DFT results

| crystal | space group | theory | volume [Å³/atom] |
|---|---|---|---|
| PdPtP | P-62m | TPSS | 14.7 |
| ordered WS0.5Se1.5 | P3m1 | PBE+D3(BJ) | 19.5 |